DFT results

RPBE on r2SCAN geometries run on substitutional Ag on the Cu site in amorphous Cu50Zr50, mean over sites (remark: not checked against measurements; a learned potential made the glass; only 2 sites gave a value; sites were chosen for an easy hop of the host's atom) finished: Eb(solute–V_Cu), neighbouring pair, positive for attraction = 0.10 eV